Simulation summary

We ran r2SCAN on the Ag_Si defect in β-SiC (total magnetic moment 3 μB for q = 0 and 2 μB for q = -1) (remark: the spin is unsure; such energies were too low in their lab check) and found that its vertical emission energy if radiative (electron capture at charge 0) is 0.22 eV, its vertical photoionization energy (electron release from charge -1) is 0.67 eV, its vertical emission energy if radiative (hole capture at charge -1) is 1.05 eV and its vertical photoionization energy (hole release from charge 0) is 1.50 eV.